Computed values

PaGeAs (#129) by phonons alone in r2SCAN, at 300 K => mean free path of electrons at 300 K 7.0 nm
InSeI (#58) by a calculation of effective masses (r2SCAN on HSE06+D3's structure, without spin-orbit coupling) => mean hole mass 0.84 mₑ, density-of-states mass of the electrons 0.22 mₑ, electron mass in the lightest direction 0.19 mₑ, electron mass in the heaviest direction 0.29 mₑ, electrons' distance to the next band at their edge 0.84 eV, density-of-states mass of the holes 1.61 mₑ
CaYCdIn (#216) by r2SCAN => phonon-limited resistivity at 300 K along the best direction in r2SCAN 20.24 μΩ cm, ratio of the highest to the lowest resistivity by direction in r2SCAN 1, phonon-limited resistivity at 77 K by Ziman's formula in r2SCAN 4.09 μΩ cm, rise of the phonon-limited resistivity with temperature at 300 K in r2SCAN 0.346 % per K, Drude lifetime of the electrons at 300 K in r2SCAN 15.3 fs, plasma energy in r2SCAN 3.98 eV
KSbH₂ (#5) by DD-r2SCANH with spin-orbit coupling => theoretical band gap 3.4 eV
LiReO4 (I41/a) by HSE06 => theoretical least direct gap 5.19 eV
LiMgPtGe (#216) by PBEsol => formation energy -0.6 eV per atom
Ca2Pt2Cd (Immm) by r2SCAN => lowest plasma frequency of any direction 4.27 eV, highest plasma frequency of any direction 5.47 eV, root-mean-square Fermi velocity 7.04 10⁵ m/s, resistivity times mean free path 15.0 10⁻¹⁶ Ω m², resistivity times mean free path, along the best axis 12.0 10⁻¹⁶ Ω m², resistivity times mean free path, along the worst axis 21.6 10⁻¹⁶ Ω m²
TlAsTe₂ (#166) by r2SCAN => volume 31 Å³ per atom
Th₃SiC (#63) by PET-OMat, Reuss's bound at 300 K (on a structure that the potential relaxed and DFT didn't) => Reuss bulk modulus at 300 K by a learned potential 76 GPa
MoS₂ (#194) by r2SCAN => formation energy -1.0 eV per atom; vs experiment: formation enthalpy = -276.1 kJ/mol (molybdenite, C7, 298.15 K)
LiNbI2Cl6 (P2/m) by r2SCAN+rVV10 => formation energy -1.3 eV per atom
Sc₂RuRh₅C (#107) by r2SCAN, from the optical spectrum => plasma energy of the free electrons 5.07 eV